Simulation summary

We ran LAK on r²SCAN geometries on an O atom (bonded to 3 In and 1 Zn; 3.47 Å from the defect) at interstitial H (charge -1; as a hydroxyl; nearest metals Zn at 2.5 Å, Ga at 2.6 Å, Zn at 2.6 Å, Zn at 2.6 Å and In at 2.7 Å) in amorphous In-Ga-Zn oxide (In:Ga:Zn = 3:1:2) (remark: such values missed their lab check; a learned potential made the glass; it may ionize in a larger cell; metals trap two of the electrons, and in HSE06 such forms are almost never as stable as charge +1; includes a lasting rearrangement of the glass) and found that its quadrupole coupling C_Q of ¹⁷O is -2.99 MHz.
We ran LAK on r²SCAN geometries on an O atom (bonded to 3 Ga; 3.00 Å from the defect) at an O vacancy holding one H (charge +1; as H on metal; the missing O was bonded to 2 In, 1 Ga and 1 Zn; nearest metals In at 2.1 Å, Zn at 2.2 Å, Ga at 2.2 Å, In at 2.8 Å and Ga at 3.3 Å) in a-InGaZnO4 obtained at a quenching rate of 3 K ps⁻¹ (remark: such values missed their lab check; a learned potential made the glass; includes a lasting rearrangement of the glass) and found that its quadrupole coupling C_Q of ¹⁷O is 3.31 MHz.
We ran r²SCAN+rVV10 on the reaction O-H* + Si2H6 → O-SiH2(SiH3)* + H2 (first ligand exchange) on α-cristobalite SiO2(101) with 4.9 single silanols per nm² (1.63 nm² cell) and found that its H-H distance at the transition state (a bond that the reaction forms) is 1.20 Å, its Si-O distance at the transition state (a bond that the reaction forms) is 1.88 Å, its O-H distance at the transition state (a bond that the reaction breaks) is 1.10 Å, its Si-H distance at the transition state (a bond that the reaction breaks) is 1.72 Å and its lower bound on the transition state's imaginary frequency is 1019 cm-1.
We ran LAK on r²SCAN geometries on a Ga atom (bonded to 4 O; 3.07 Å from the defect) at interstitial H (charge -1; as H on metal; nearest metals Ga at 1.6 Å, Ga at 2.1 Å, Ga at 3.1 Å, In at 3.2 Å and In at 3.2 Å) in amorphous In-Ga-Zn oxide (In:Ga:Zn = 3:1:1) (remark: such values missed their lab check; a learned potential made the glass; usually not the lowest form at this charge) and found that its quadrupole coupling C_Q of ⁷¹Ga is -26.0 MHz.
When a shorted thin-film capacitor of wurtzite-structured Al0.75Sc0.25N(0001) with N-terminated TaN(111) as top and bottom electrodes (8 cation layers thick, ordered alloy with minority cations in zigzag chains, rock-salt TaN strained to match the film, abrupt interfaces, single domain) is calculated with PBEsol on r²SCAN+rVV10 geometries (remark: the same calculation in r2SCAN+rVV10 missed its lab check; an electrode reconstructed; includes any change in the interface's bonding), the change in the electron barrier on polarization switching (pointing away from the electrode minus toward it) is -0.38 eV.
When a free-standing (10-10) film of 2 cation layers cut from hexagonal (P-3m1) La2O3 (indexing cell: 3.9 × 3.9 × 6.1 Å, adsorbates: none) is calculated with r²SCAN+rVV10 (remark: not checked against measurements; it may have no barrier to the lower form; only metastable), the mean cation Bader charge in cation layer 1 (counted from the surface, mean of both faces) is 2.06 e.
We ran r2SCAN on substitutional W on the Al site at the maximum of the generalized stacking fault energy (GSFE) curve for 1/6[11-2] slip on the (111) plane in Al (space group Fm-3m, No. 225) and found that its distance from W to its nearest atom (on the site nearest the fault plane) is 2.716 Å, its distance from W to its nearest atom (far from the fault) is 2.767 Å and its relaxation volume (far from the fault) is -2.9 Å³.
We ran r²SCAN on HSE06 geometries on the point defect N_Si in beta-Si3N4 (charge -2, spin 1/2, about C1 symmetry, nucleus: N with 1 N at 1.42 Å and 2 Si at 1.75 to 1.78 Å, 1.42 Å from the atom with the most spin) (remark: in a test radical the isotropic part was over 25% off the all-electron value) and found that its isotropic ¹⁴N hyperfine coupling a is 6.37 MHz and its axial ¹⁴N hyperfine coupling b (A∥ = a + 2b) is 7.52 MHz.